DFT results

In(SO4)(OH) [C2/c] by r2SCAN shifted to the HSE06 gap → 589 nm refractive index along an indicatrix axis inclined at 28° to a 1.64, refractive index at 589 nm at 58° to the c axis 1.65, refractive index n along [010] at λ = 589 nm 1.66
Pt3SnSb5 [P2/m] by r2SCAN → enthalpy of formation -0.5 eV per atom
KMo2O6F [C2/c] by HSE06 → computed E_gap 4.2 eV
AgAu8Ge2 [C2/m] by r2SCAN → Ge 4p orbital occupancy per atom 2.8, normalized first moment of the occupied Ge 4p projected density of states about EF -4.07 eV
PbMn5Cl12 [C2/m] by r2SCAN+U+rVV10 shifted to the HSE06 gap → index of refraction at 589 nm for light polarized perpendicular to the ab-plane 1.86, refractive index n along [010] at λ = 589 nm 1.92, RI at 589 nm (along a) 1.92
Hf6PtSn2 [P-62m] by r2SCAN → average QTAIM charge of Hf 1.02 e, average QTAIM charge of Pt -2.67 e, average QTAIM charge of Sn -1.73 e
Na2CaCeTe4 [P2/m] by r2SCAN + SOC → spin splitting of the valence band 0.00 meV, spin-splitting parameter α of the valence band 0.00 eV Å, conduction-band spin splitting Δc 0.00 meV, spin-splitting parameter α of the conduction band 0.00 eV Å
ErRu2Si2 [I4/mmm] by r2SCAN → average QTAIM charge of Er 1.74 e, average QTAIM charge of Ru -1.16 e, average QTAIM charge of Si 0.29 e
Na2LaBiO4 [P2/m] by r2SCAN shifted to the HSE06 gap + SOC → computed energy difference ΔE (absorption onset minus band gap) 0.53 eV, lowest photon energy with direct absorption coefficient α_dir ≥ 10 μm⁻¹ 3.80 eV, α at 589 nm (direct transitions only) 0.00 per μm, limiting efficiency of a 0.5-micrometre-thick solar cell based on the direct absorption spectrum 4.2 %
LiSiF5 [C2/c] by HSE06 → computed E_gap 10.0 eV
La2Rh4AsP3 [P-4m2] by r2SCAN → enthalpy of formation -1.2 eV per atom
Ag2PaF8 [Fmm2] by HSE06 → highest Ag on-site moment magnitude within atom-centered spheres 0.47 μ_B, highest F on-site moment magnitude within atom-centered spheres 0.12 μ_B
Sr3TiTaO7 [Imm2] by HSE06 → highest Ti on-site moment magnitude within atom-centered spheres 0.43 μ_B
Y2Pd5Ga [I4mm] by r2SCAN → volume 18 Å³/atom
Sr2Pt3CuSi4 [P-4m2] by r2SCAN → average Bader volume of Sr 16.7 Å3, average Bader volume of Pt 25.2 Å3, average Bader volume of Cu 14.9 Å3, average Bader volume of Si 14.3 Å3
Ba(OCN)I [Pnma] by r2SCAN → energy separation between the two highest valence bands 0.00 eV
Mg3Cu [Pnma] by r2SCAN → Cu 3d orbital occupancy per atom 9.9, normalized first moment of the occupied Cu 3d projected density of states about EF -3.30 eV
CaGaSb [Cmcm] by HSE06 → computed E_gap 0.0 eV
Sc2Co5NiB2 [P4/mbm] by r2SCAN → B 2p orbital occupancy per atom 2.8, normalized first moment of the occupied B 2p projected density of states about EF -4.04 eV
NaGaCl2F2 [Cmcm] by r2SCAN → distance to the convex hull 41 meV atom⁻¹, cohesive energy (E_coh) 3.65 eV per atom, mass per unit volume 2.83 g/cm³
CaCo2(P2O7)2 [P1] by r2SCAN+U shifted to the HSE06 gap → n(0) 1.86, high-frequency dielectric constant 3.46, 589 nm refractive index 2.02, birefringence in the long-wavelength limit 0.205, optical birefringence at 589 nm 0.366, lowest photon energy with direct absorption coefficient α_dir ≥ 1 μm⁻¹ 2.51 eV
Y5Ir4Au [P4/mmm] by r2SCAN → DOS(EF) 0.28 per eV per atom
Ba3NI3 [C2/m] by r2SCAN+rVV10 → average Bader volume of Ba 30.8 Å3, average Bader volume of N 22.3 Å3, average Bader volume of I 55.3 Å3
La2Ni9Zn [Cmmm] by r2SCAN → volume 14 Å³/atom
Rb2LiCuCl4 [Fddd] by r2SCAN+rVV10 → electron effective mass along [100] 0.42 m_e, electron effective mass along b 0.42 m_e, me* along c 0.43 m_e
Ca2TmBiO6 [R3] by r2SCAN (remark: 4f levels left out) → distance to the convex hull 0.0 meV atom⁻¹, mass per unit volume 6.59 g/cm³, formation energy with SOC -2.660 eV per atom
GaV4Te4Se4 [F-43m] by r2SCAN → elastic constant C11 85.7 GPa, elastic constant C12 35.5 GPa, elastic constant C44 38.7 GPa
La6PtGa2 [P-62m] by r2SCAN → N(EF) including spin-orbit coupling 0.65 per eV per atom
Sr2PbO4 [Pbam] by r2SCAN → bulk modulus B0 104 GPa
CsSb2F7 [C2/c] by r2SCAN → average Bader volume of Cs 35.0 Å3, average Bader volume of Sb 19.7 Å3, average Bader volume of F 15.5 Å3
CdSnCl4 [P2/m] by r2SCAN+rVV10 → shortest Cd–Cl distance 2.65 Å, shortest Sn–Cl distance 2.84 Å
CsTlHfCl6 [P-31c] by r2SCAN+rVV10 → Cs 5p orbital occupancy per atom 6.0, occupied Cs 5p band centre relative to the VBM -6.17 eV, Tl 6s orbital occupancy per atom 2.0, occupied Tl 6s band centre relative to the VBM -2.53 eV, Tl 6p orbital occupancy per atom 0.7, Hf 5d orbital occupancy per atom 2.4